Calculated properties

GaP (space group F-43m) doped with Ge to 1.5×10²¹ cm⁻³ (6.25% substitution of Ga), periodically repeated neutral dopants, lattice constants fixed at the undoped r2SCAN values / r²SCAN (remark: the same calculation in HSE06 missed its lab check) / change in the electron optical mass on including SOC (rigid bands of the undoped host filled with as many electrons) 0.0 %